First-principles data

amorphous In-Ga-Zn oxide (In:Ga:Zn = 2:2:1), Ga atom (bonded to 4 O and 1 H; to 4 O without the defect; 1.69 Å from the defect) at interstitial H (charge -1; as H on metal; nearest metals Zn at 1.7 Å, Ga at 1.7 Å, Ga at 3.1 Å, Ga at 3.4 Å and Zn at 3.5 Å) by LAK on r²SCAN geometries (remark: such values missed their lab check; a learned potential made the glass; usually not the lowest form at this charge) -> quadrupole coupling C_Q of ⁷¹Ga -11.7 MHz
a-InGaZnO₄ model prepared by cooling at 270 K/ps, Ga atom (bonded to 5 O at 1.82 to 2.09 Å), pristine structure from quench run 2 by HSE06 on r²SCAN geometries (remark: such values missed their lab check; a learned potential made the glass) -> quadrupole coupling C_Q of ⁷¹Ga -11.2 MHz
Ga₂O₃ in the amorphous state, Ga atom (with a share of the trapped electrons; neighbours O at 1.90, 1.95 and 2.06 Å; nearest metal Ga at 2.63 Å; 1.64 Å from the defect) at an O vacancy (charge 0; the missing O was bonded to 2 Ga; nearest metals Ga at 1.3 Å, Ga at 1.6 Å, Ga at 3.0 Å, Ga at 3.5 Å and Ga at 3.7 Å) by HSE06 on r²SCAN geometries (remark: such values missed their lab check; a learned potential made the glass; includes a lasting rearrangement of the glass) -> quadrupole coupling C_Q of ⁷¹Ga 28.7 MHz, field-gradient asymmetry η 0.85
amorphous oxide of In and Ga in the atomic ratio 2:1, Ga atom (bonded to 5 O; to 6 O without the defect; 2.09 Å from the defect) at an O vacancy (charge +2; the missing O was bonded to 3 In and 1 Ga; nearest metals Ga at 2.1 Å, In at 2.2 Å, In at 2.6 Å, In at 2.6 Å and Ga at 3.3 Å) by HSE06 on r²SCAN geometries (remark: such values missed their lab check; a learned potential made the glass) -> quadrupole coupling C_Q of ⁷¹Ga -17.1 MHz
amorphous In-Ga-Zn-O (In:Ga:Zn = 1:4:1), Ga atom (bonded to 4 O; 3.35 Å from the defect) at an O vacancy (charge +2; the missing O was bonded to 1 In and 2 Ga; nearest metals Ga at 2.6 Å, In at 2.7 Å, Ga at 3.1 Å, Ga at 3.3 Å and Zn at 3.4 Å) by HSE06 on r²SCAN geometries (remark: such values missed their lab check; a learned potential made the glass; includes a lasting rearrangement of the glass) -> quadrupole coupling C_Q of ⁷¹Ga -10.7 MHz
amorphous oxide of In and Ga in the atomic ratio 3:1, Ga atom (bonded to 4 O; to 5 O without the defect; 2.16 Å from the defect) at an O vacancy (charge +2; the missing O was bonded to 4 In and 1 Ga; nearest metals Ga at 2.2 Å, In at 2.2 Å, In at 2.4 Å, In at 2.5 Å and In at 2.6 Å) by r²SCAN (remark: such values missed their lab check; a learned potential made the glass; includes a lasting rearrangement of the glass) -> quadrupole coupling C_Q of ⁷¹Ga 25.5 MHz, field-gradient asymmetry η 0.12
amorphous oxide of Ga and Zn in the atomic ratio 2:1, Ga atom (bonded to 5 O; 2.43 Å from the defect) at interstitial H (charge +1; as a hydroxyl; nearest metals Ga at 2.4 Å, Ga at 2.5 Å, Zn at 2.8 Å, Zn at 2.9 Å and Zn at 3.3 Å) by HSE06 on r²SCAN geometries (remark: such values missed their lab check; a learned potential made the glass; includes a lasting rearrangement of the glass) -> quadrupole coupling C_Q of ⁷¹Ga 16.6 MHz
amorphous In-Ga-Zn-O (In:Ga:Zn = 1:2:1), Ga atom (bonded to 4 O and 1 H; to 4 O without the defect; 2.06 Å from the defect) at an O vacancy holding two H (charge +2; as one H on metal and a hydroxyl; the missing O was bonded to 2 In, 1 Ga and 1 Zn; nearest metals Zn at 2.0 Å, Ga at 2.1 Å, In at 2.5 Å, In at 2.9 Å and Ga at 3.2 Å) by HSE06 on r²SCAN geometries (remark: such values missed their lab check; a learned potential made the glass) -> quadrupole coupling C_Q of ⁷¹Ga -14.8 MHz
amorphous In-Ga-Zn-O (In:Ga:Zn = 5:1:3), Ga atom (bonded to 4 O at 1.82 to 1.89 Å), pristine structure from quench run 4 by HSE06 on r²SCAN geometries (remark: such values missed their lab check; a learned potential made the glass) -> quadrupole coupling C_Q of ⁷¹Ga -16.9 MHz
amorphous oxide of In and Ga in the atomic ratio 1:1, Ga atom (bonded to 4 O; 3.45 Å from the defect) at an O vacancy (charge 0; the missing O was bonded to 3 In and 1 Ga; nearest metals Ga at 1.8 Å, In at 1.8 Å, In at 2.2 Å, In at 2.5 Å and Ga at 3.3 Å) by r²SCAN (remark: such values missed their lab check; a learned potential made the glass) -> quadrupole coupling C_Q of ⁷¹Ga 9.3 MHz, field-gradient asymmetry η 0.89
amorphous In-Ga-Zn oxide (In:Ga:Zn = 1:3:2), Ga atom (bonded to 4 O; 4.00 Å from the defect) at an O vacancy holding one H (charge -1; as H on metal; the missing O was bonded to 2 In and 1 Ga; nearest metals In at 1.4 Å, In at 1.8 Å, Ga at 2.3 Å, Zn at 3.4 Å and Zn at 3.4 Å) by r²SCAN (remark: such values missed their lab check; a learned potential made the glass; metals trap two of the electrons, and in HSE06 such forms are almost never as stable as charge +1) -> quadrupole coupling C_Q of ⁷¹Ga 15.5 MHz, field-gradient asymmetry η 0.81
amorphous In-Ga-Zn-O (In:Ga:Zn = 2:1:2), Ga atom (bonded to 4 O at 1.81 to 1.89 Å), pristine structure from quench run 4 by HSE06 on r²SCAN geometries (remark: such values missed their lab check; a learned potential made the glass) -> quadrupole coupling C_Q of ⁷¹Ga -8.3 MHz
amorphous In-Ga-Zn-O (In:Ga:Zn = 4:2:3), Ga atom (bonded to 4 O; 2.84 Å from the defect) at interstitial H (charge -1; as H on metal; nearest metals In at 1.9 Å, In at 1.9 Å, Ga at 2.8 Å, Ga at 2.9 Å and In at 3.2 Å) by LAK on r²SCAN geometries (remark: such values missed their lab check; a learned potential made the glass; usually not the lowest form at this charge) -> quadrupole coupling C_Q of ⁷¹Ga -17.7 MHz
amorphous In-Ga-Zn-O (In:Ga:Zn = 2:1:1), Ga atom (bonded to 4 O at 1.81 to 1.89 Å), pristine structure from quench run 4 by HSE06 on r²SCAN geometries (remark: such values missed their lab check; a learned potential made the glass) -> quadrupole coupling C_Q of ⁷¹Ga 13.8 MHz
amorphous In-Ga-Zn-O (In:Ga:Zn = 1:3:6), Ga atom (bonded to 5 O at 1.88 to 2.06 Å), pristine structure from quench run 3 by r²SCAN with semicore states (remark: such values missed their lab check; a learned potential made the glass) -> quadrupole coupling C_Q of ⁷¹Ga -6.6 MHz
amorphous In-Ga-Zn oxide (In:Ga:Zn = 3:1:2), Ga atom (bonded to 4 O; 3.95 Å from the defect) at an O vacancy (charge +2; the missing O was bonded to 3 In; nearest metals In at 2.1 Å, In at 2.2 Å, In at 2.6 Å, In at 2.7 Å and Zn at 3.6 Å) by r²SCAN (remark: such values missed their lab check; a learned potential made the glass) -> quadrupole coupling C_Q of ⁷¹Ga -18.0 MHz, field-gradient asymmetry η 0.08
amorphous In-Ga-Zn oxide (In:Ga:Zn = 2:1:3), Ga atom (bonded to 5 O at 1.86 to 2.02 Å), defect-free, quenched sample 1 by HSE06 on r²SCAN geometries (remark: such values missed their lab check; a learned potential made the glass) -> quadrupole coupling C_Q of ⁷¹Ga 19.4 MHz
amorphous In-Ga-Zn-O (In:Ga:Zn = 2:3:1), Ga atom (bonded to 4 O; 3.63 Å from the defect) at interstitial H (charge -1; as H on metal; nearest metals Ga at 1.6 Å, Zn at 1.7 Å, Ga at 2.5 Å, Ga at 3.0 Å and In at 3.0 Å) by HSE06 on r²SCAN geometries (remark: such values missed their lab check; a learned potential made the glass; usually not the lowest form at this charge; includes a lasting rearrangement of the glass) -> quadrupole coupling C_Q of ⁷¹Ga -14.1 MHz
amorphous In-Ga-Zn oxide (In:Ga:Zn = 4:1:1), Ga atom (bonded to 4 O at 1.80 to 1.91 Å), defect-free, quenched sample 1 by HSE06 on r²SCAN geometries (remark: such values missed their lab check; a learned potential made the glass) -> quadrupole coupling C_Q of ⁷¹Ga 25.1 MHz
amorphous In-Ga-Zn-O (In:Ga:Zn = 3:1:1), Ga atom (bonded to 5 O at 1.82 to 2.12 Å), pristine structure from quench run 1 by r²SCAN with semicore states (remark: such values missed their lab check; a learned potential made the glass) -> quadrupole coupling C_Q of ⁷¹Ga 23.0 MHz
amorphous In-Ga-Zn-O (In:Ga:Zn = 10:1:1), Ga atom (bonded to 4 O; 2.92 Å from the defect) at interstitial H (charge -1; as H on metal; nearest metals In at 1.8 Å, In at 2.1 Å, Ga at 2.9 Å, In at 3.6 Å and In at 3.7 Å) by r²SCAN (remark: such values missed their lab check; a learned potential made the glass; usually not the lowest form at this charge) -> quadrupole coupling C_Q of ⁷¹Ga 21.5 MHz, field-gradient asymmetry η 0.83
amorphous In-Ga-Zn-O (In:Ga:Zn = 1:1:4), Ga atom (bonded to 4 O at 1.82 to 1.87 Å), pristine structure from quench run 1 by r²SCAN (remark: such values missed their lab check; a learned potential made the glass) -> quadrupole coupling C_Q of ⁷¹Ga -9.2 MHz, field-gradient asymmetry η 0.82